compound, space group, case, theory, remark, result
Ti2W, I4/mmm, "(110) surface, 6.8 Å film", optB88-vdW, doubtful: it includes the strain energy of another functional's geometry, surface formation energy 2.24 J m⁻²
InYSe3, P3m1, -, rVV10, -, E_form -1.17 eV atom⁻¹
CaHBr2, P-1, "I substituting for Br (site 2 of 2), 1 in 16", DD-PBE0, -, computed maximum gap around the Fermi energy 8.365 eV; computed energy gap between occupied and unoccupied states 8.365 eV
VMnRuCo, F-43m, "W substituting for Mn, 1 in 8", DFT (r2SCAN), doubtful, D(E) averaged from about 0.4 eV below to about 0.4 eV above EF 0.562 states/eV per atom; spin polarization ratio near the Fermi energy 49.00 %; largest local spin magnetic moment μ_spin 3.626 μB
YBaF5, C2/c, "cadmium dopant on an yttrium site, 1-in-4 replacement", DFT (r2SCAN), -, net spin magnetisation per cell 1 μB; largest local spin magnetic moment μ_spin 0.459 μB
cesium hexafluoroiodate(V), R-3, "sulfur dopant on a fluorine site, 1-in-18 replacement", hybrid DFT (HSE06), -, computed maximum gap around the Fermi energy 2.736 eV; computed energy gap between occupied and unoccupied states 1.696 eV; net spin magnetisation per cell 1 μB; largest local spin magnetic moment μ_spin 0.194 μB
AuAsTe4, C2/m, "(010) surface, 4.2 Å film", BLYP, doubtful, D(E) averaged from about 0.2 eV below to about 0.2 eV above EF 0.584 states/eV per atom
Cu2Pt7, P-31m, -, DFT (PBEsol), -, D(E) averaged from about 0.4 eV below to about 0.4 eV above EF 1.099 states/eV per atom
BiAuPtBaSb, P2_1/m, -, MS0, -, E_form -0.79 eV atom⁻¹
monoclinic sodium metathioantimonite, -, "(0 0 1) surface, 11.3 Å thick film", HSEsol, -, ionization energy 5.22 eV
AlInZr2, I4/mmm, "cadmium dopant on an aluminum site, 1-in-8 replacement", DFT (r2SCAN), -, ΔE_sub 0.54 eV
PdB11Si4, P1, dopants far apart, MACE-MPA-0 (machine-learned potential), -, pair binding energy (negative = bound) -0.894 eV
SbSe2, C2/m, -, DFT-LDA, -, conduction-band effective mass 0.20 m0
RbKMgH4, I4mm, "neutral K vacancy, 63-atom cell", DFT (PBEsol), -, mean outward relaxation of the nearest neighbours around the defect 0.143 Å; maximum atomic displacement in the host lattice 0.207 Å
ZrOTe, P4/nmm, "iodine dopant on a tellurium site, 1-in-8 replacement", r²SCAN+D3(BJ), -, ΔE_sub 0.09 eV
Mn3Cr2V, P4/mmm, "(1 0 1) surface, 8.0 Å thick film", DFT (r2SCAN), -, WF 4.08 eV
Al5Mo, R-3c, "iron dopant on an aluminum site (next to 9 Al and 3 Mo), with 3.33% iron", DFT-LDA, -, D(E) averaged from about 0.4 eV below to about 0.4 eV above EF 0.271 states/eV per atom; spin polarization ratio near the Fermi energy -19.07 %; net spin magnetisation per cell 2.682 μB; largest local spin magnetic moment μ_spin 2.280 μB
D019 Ir3W, P6_3/mmc, -, BLYP, -, D(E) averaged from about 0.2 eV below to about 0.2 eV above EF 0.634 states/eV per atom
Ru4Al5Ge, Cmmm, -, DFT (r2SCAN), -, V/N 13.5 Å³/atom
Cu4Ag, P4/nmm, -, PET-OMAD-S (machine-learned potential), -, E_form 0.04 eV atom⁻¹
Ag2LaMg, P6_3/mmc, "(10-10) surface, 8.3 Å thick film", DFT (PBEsol), -, surface formation energy 1.17 J m⁻²
RuNb3, Cmcm, "(0 1 0) surface, 9.0 Å thick film", mBEEF, -, D(E) averaged from about 0.2 eV below to about 0.2 eV above EF 1.014 states/eV per atom
MoVN2, P-6m2, "(11-20) surface, 5.6 Å thick film", DFT (r2SCAN), -, WF 4.41 eV
Zn2Hg2CdSe5, I-4m2, "(1 0 0) surface, 4.2 Å thick film", DFT-LDA, -, electron affinity (EA) 3.99 eV